Calculated properties

At the r2SCAN, for the best-conducting or the mean polarisation level, Sr7CaTa6V2O24 (R32) (wavelength: 555, thickness: 200) shows an energy of the lowest-lying plasmon mode for the most conducting or the mean polarization of 0.71 eV.